{"formula": "Br6CuScTl2", "sg": "Fm-3m, No. 225", "xc": "r2SCAN+rVV10", "density [g/cm³]": 5.80, "cohesive energy [eV/atom]": 3.39}